(101̄0)-oriented Cu₂GaAlO₄ surface (P3̄m1, No. 164), 12.6 Å film by HSE03 → EA 3.55 eV
(0 1 0)-oriented InGa₂As₃ surface (Imm2, No. 44), 12.5 Å film by r2SCAN → EA 4.17 eV
rock-salt SrS (Fm-3m), (110) surface, 12.8 Å film by HSE06 → EA 1.69 eV
(1 1 1)-oriented vacancy-ordered double perovskite cesium tellurium iodide surface, 20.1 Å film by PW91 → EA 4.37 eV